Simulation summary

isolated neutral Al–Sn atom pair, lowest-energy state found, zero impact parameter, as a function of c.m. collision energy / scalar-relativistic MP2 (remark: not checked against measurements; the basis may hold a barely bound electron too tightly) / r_min(E = 3000 eV): 0.3626 Å
ZB indium arsenide, platinum interstitial / DD-RSH-CAM / closest platinum–arsenic distance, charge state +1: 2.51 Å / closest platinum–arsenic distance, charge state 0: 2.55 Å
gallium arsenide (GaAs) (space group F4̄3m, No. 216), Fe substituting for Ga at the Ga core of a 90° Shockley partial, Burgers vector 1/6⟨112⟩, line along ⟨110⟩, glide plane (111), core structure: glide set, with the double-period reconstruction, one defect per 16.0 Å of line / HSE06 on r²SCAN geometries (remark: the same calculation in r2SCAN missed its lab check in Si; includes the potential of a charged line, which depends on the cell) / binding energy to the dislocation in charge state -1 (positive = attractive): 0.12 eV
am-Ga₂O₃, O atom (bonded to 3 Ga; 3.01 Å from the defect) at interstitial H (charge -1; as a hydroxyl; nearest metals Ga at 2.5 Å, Ga at 2.6 Å, Ga at 2.6 Å, Ga at 2.7 Å and Ga at 3.0 Å) / DFT-r2SCAN (remark: not checked against measurements; a learned potential made the glass; metals trap two of the electrons, and in HSE06 such forms are almost never as stable as charge +1; without the cell's charged background, about 0.2 eV higher per unit of positive charge; with the core hole its sign may differ) / ΔEB(O 1s, initial state) with respect to the pristine-film O average: -0.26 eV / O 1s BE shift (initial state only, same atom, defective minus pristine): -0.34 eV
hydroxylated α-cristobalite SiO₂(101) (4.9 OH/nm², single silanols), etch step (*O)3Ti(OH) + HCl(g) → (*O)3TiCl + H2O(g) (HCl replacing OH; Ti in place of the reacting Si atom), in-plane cell area of 1.63 nm² / HSE06-D3(BJ)//r²SCAN+rVV10 with a CCSD(T) cluster correction (remark: not checked against measurements) / adsorption energy ΔE_ads of the unreacted species (more negative = more strongly bound): -0.34 eV / energy of the separated products relative to the separated reactants: -0.28 eV / reaction energy ΔEr (free reactants to adsorbed products, desorption excluded): -0.86 eV / E_des of the gaseous product: 0.58 eV
theta-TaN (space group P-6m2), Sb on Ta's site / DFT-PBEsol (remark: a doubtful electronic state; not checked against measurements) / defect relaxation volume: 4.7 Å^3 / slope of the defect formation energy versus biaxial strain in the (001) plane (tensile positive): -88 meV/% / strain derivative of the defect formation energy under uniaxial tension along [100]: -31 meV/%
am-InGaZnO₄, O atom (bonded to 1 In, 1 Ga and 1 Zn; 3.99 Å from the defect) at interstitial H (charge +1; as a hydroxyl; nearest metals In at 2.6 Å, Ga at 2.7 Å, Zn at 2.7 Å, Zn at 2.8 Å and Ga at 3.0 Å) / DFT-r2SCAN (remark: not checked against measurements; a learned potential made the glass; without the cell's charged background, about 0.2 eV higher per unit of positive charge; with the core hole its sign may differ) / ΔEB(O 1s, initial state) with respect to the pristine-film O average: -0.12 eV / O 1s BE shift (initial state only, same atom, defective minus pristine): 0.16 eV
the gas-phase protolysis MoO2Cl2 + HCOOH → MoO2(HCOO)Cl + HCl / ωB97X-D3(BJ) / Mo–Cl interatomic distance for the bond that reacts in the first reactant: 2.24 Å / Mayer bond order (MBO) of the reactive Mo–Cl bond in the first reactant: 1.00 / Hirshfeld partial charge on the Mo atom of the first reactant: 0.89 e / length of the reacting H–O bond in the second reactant: 0.97 Å / Mayer bond order of the reacting H-O bond in the second reactant: 0.95